Calculated properties

Formula	Symmetry	Functional	Lowest Γ-point phonon frequency excluding acoustic modes (imaginary reported as negative) [1/cm]
tetragonal Mo4MnFeB4	P4/m	SevenNet-0 (machine-learned potential)	110.4